[DFT (r2SCAN)] Mo2GeB2 (I-4m2): density = 8.45 g/cm³, energy above competing phases = 193 meV/atom, cohesive energy = 5.73 eV/atom, states at Fermi level = 0.40 per eV per atom
[r2SCAN+U] FeVO3 (P-1): density = 4.95 g/cm³
[DFT (r2SCAN)] Zr3InC2 MAX phase: density = 6.86 g/cm³, energy above competing phases = -14 meV/atom, cohesive energy = 6.70 eV/atom, states at Fermi level = 0.25 per eV per atom
[DFT (r2SCAN)] pyrite-type lead dioxide: density = 10.28 g/cm³, energy above competing phases = 35 meV/atom, cohesive energy = 3.76 eV/atom, states at Fermi level = 0.04 per eV per atom; vs lab value: PbO2 (P42/mnm): density 9.37 g/cm³ (298 K), cohesive energy 970.7 kJ/mol (standard enthalpy of atomisation at 298 K)